Sc2ZrRh3 (space group P4/mmm, no. 123) by r²SCAN => permittivity at 633 nm (ε1) -3.4, permittivity at 633 nm (ε2) 12